Computed values

Crystal  Symmetry  Case  Functional  Theoretical band gap [eV]
Ga3Al5P7As  R3m  +1.5% biaxial strain in the (0001) plane, other dimensions held  HSE06  2.22
orthorhombic SnZnN2  Pna2_1, #33  -  GLLB-SC  0.90